DFT results

Crystal  Symmetry  Functional  Result
MgCd₂O₃  Cc  r²SCAN  C44 23.8 GPa; C55 21.3 GPa; C66 32.5 GPa; C15 17.9 GPa; C25 -12.9 GPa; C35 1.3 GPa
TiFeRhAl  F4̄3m  r²SCAN  C11 395 GPa; C12 121 GPa; C44 133 GPa